DFT results

When an isolated slab with 6 metal-atom layers built from bulk P21/c ZrO2 in the (001) orientation (with 1 × (O replaced by 2 Cl) on each face per 27 Å² cell) is calculated with r²SCAN+rVV10 (remark: not checked against measurements), the mean bond length in cation layer 1 (counted from the surface, mean of both faces) is 2.164 Å, the mean bond length in cation layer 2 (counted from the surface, mean of both faces) is 2.164 Å and the mean bond length in cation layer 3 (counted from the surface, mean of both faces) is 2.144 Å.

When an unsupported 6-cation-layer HfO2 (100) slab cleaved from the antipolar Pbca phase (indexed on a 10.0 × 5.2 × 5.0 Å cell, with 2 NH3 taken up on each face per 26 Å² cell) is calculated with r²SCAN+rVV10 (remark: not checked against measurements), the mean bond length in cation layer 1 (counted from the surface, mean of both faces) is 2.146 Å, the mean bond length in cation layer 2 (counted from the surface, mean of both faces) is 2.131 Å and the mean bond length in cation layer 3 (counted from the surface, mean of both faces) is 2.133 Å.

When a vacuum-separated Hf0.5Zr0.5O2 (101) slab containing 7 cation planes and constructed from the non-centrosymmetric orthorhombic structure (space group Pca2_1) (polar axis c, Hf and Zr in alternate planes, bare) is calculated with r²SCAN+rVV10 (remark: not checked against measurements), the mean bond length in cation layer 1 (counted from the polarization's positive face) is 2.063 Å, the mean bond length in cation layer 2 (counted from the polarization's positive face) is 2.128 Å, the mean bond length in cation layer 3 (counted from the polarization's positive face) is 2.131 Å, the mean bond length in cation layer 4 (counted from the polarization's positive face) is 2.123 Å, the mean bond length in cation layer 5 (counted from the polarization's positive face) is 2.135 Å and the mean bond length in cation layer 6 (counted from the polarization's positive face) is 2.108 Å.

We ran r²SCAN+rVV10 on a free-standing (100) film of 8 cation layers cut from body-centred tetragonal (P42/mnm) AlN (indexed on a 5.3 × 5.3 × 3.1 Å cell, bare) (remark: not checked against measurements) and found that its mean bond length in cation layer 1 (counted from the surface, mean of both faces) is 1.831 Å, its mean bond length in cation layer 2 (counted from the surface, mean of both faces) is 1.874 Å, its mean bond length in cation layer 3 (counted from the surface, mean of both faces) is 1.881 Å and its mean bond length in cation layer 4 (counted from the surface, mean of both faces) is 1.882 Å.